DFT results

Zr substituting for Al at the Σ9 (221)[1-10] symmetric tilt grain boundary in CsCl-type NiAl, substituting for Al 2.7 Å from the boundary plane, one solute atom per 0.74 nm² by DFT (r2SCAN) (remark: not checked against measurements) → bulk-to-segregation-site energy difference for the solute, substitutional in bulk NiAl as reference (negative = exothermic segregation) -1.17 eV